Compound, System, Functional, Remark, Result
"freestanding HfO2 membrane with (011) faces and 8 cation layers, derived from the monoclinic P21/c polymorph", each face with 3 O exchanged for NH per 37 Å², HSE06 on r²SCAN+rVV10 geometries, this method missed its lab check; sensitive to the arrangement of H; the k-mesh can miss a band edge, E_vac − E_VBM(bulk) averaged over both surfaces 6.21 eV
"freestanding ZrO2 membrane with (111) faces and 5 cation layers, derived from the monoclinic P21/c polymorph", clean film held at -1.5% biaxial lattice strain, one-shot HSE06 on r²SCAN+rVV10 orbitals and geometries, not checked against measurements; the k-mesh can miss a band edge, mean ionization potential (IP) of the top and bottom surfaces 7.96 eV; E_vac − E_CBM averaged over both faces 2.52 eV; computed energy band gap (counting any surface states) 5.44 eV
"free-standing Hf0.5Zr0.5O2 slab (parent phase: antipolar orthorhombic Pbca, orientation: (100), cation layers: 6)", "indexing cell: 10.0 × 5.2 × 5.1 Å, cation order: alternating Hf/Zr planes, biaxial strain: +1.5%, adsorbates: none", one-shot HSE06 on r²SCAN+rVV10 orbitals and geometries, this method missed its lab check; the k-mesh can miss a band edge, E_vac − E_VBM(bulk) averaged over both surfaces 8.69 eV